[hybrid DFT (HSE06)] Cs2HfSe2S (space group Cmcm): calculated electronic band gap = 2.45 eV
[DFT (r2SCAN)] rhombohedral PbZrO₃ (space group R3c): static dielectric constant κ = 57.7; vs experiment: PbZrO3 (Pbam): static permittivity 200
[DFT-PBEsol] NiPtInSb (space group P3m1): resistivity of a square wire of width 8 nm at 300 K, including spin-orbit coupling = 14.7 μΩ·cm
[isotropic Eliashberg theory in PBEsol] Tc₆CoGe (space group P-6m2): T_c (isotropic Migdal–Eliashberg) = 6.8 K
[r2SCAN+rVV10] BaNi₂Sb₂ (space group I4/mmm): net magnetic moment μ = 0.00 μB per atom
[DFT (r2SCAN)] BaSn₃Te₂S₂ (space group Pm): calculated electronic band gap = 0.15 eV
[Boltzmann equation in PET-MAD, on a structure that the potential relaxed and DFT didn't] Cs₃LaCu₂Te₄ (space group C2/m), temperature: 300: mean lattice thermal conductivity κ_L at 300 K (BTE, machine learning potential) = 0.70 W/(m·K), maximum directional lattice thermal conductivity κ_lat at T = 300 K (BTE with MLIP force constants) = 1.16 W/(m·K), Boltzmann-transport lattice thermal conductivity κ_l along the poorest-conducting direction at 300 K from a machine-learned force field = 0.38 W/(m·K), ratio of largest to smallest principal lattice thermal conductivity at 300 K from the phonon Boltzmann equation with a machine-learnt potential = 3.03, directionally averaged lattice thermal conductivity κ_L of the isotopically pure crystal at 300 K from the phonon BTE with an ML potential = 0.70 W/(m·K), MLIP-BTE average phonon linewidth normalized by frequency at 300 K = 2.8 %
[DFT-PBE] CaLuPd (space group P-62m), wavelength: 633, thickness: 10: lowest principal plasma energy = 2.23 eV
[DFT (r2SCAN)] Ti4Mo3Zn (space group R-3m): net magnetic moment μ = 0.45 μB per atom
[hybrid DFT (HSE06)] sulvanite Cu₃NbS₄: calculated electronic band gap = 2.61 eV
[DFT (r2SCAN)] BeGeN₂ (space group Pmc2₁): clamped-ion permittivity ε_∞ computed with the r2SCAN functional = 4.90
[r2SCAN+rVV10] PbC₄O₄ (space group C2/m): wavenumber of the softest optical phonon = 63 1/cm, max. Gamma-point phonon frequency (incl. LO/TO splitting) = 1811 1/cm, total hyperbolic bandwidth = 365 1/cm, lowest polar transverse optical phonon frequency ω_TO = 63 1/cm
[DFT (r2SCAN)] RuIrInSn3 (space group Pmm2): formation enthalpy = -0.15 eV per atom
[linear response in LDA] NaCl-type ScS: maximum Stoner factor = 0.35
[r2SCAN+rVV10] AgCuSb₂S₄ (space group Pmn2₁): static dielectric constant κ = 22.9
[hybrid DFT (HSE06)] HgInTeCl₃ (space group P2₁/m): calculated lowest direct bandgap = 3.32 eV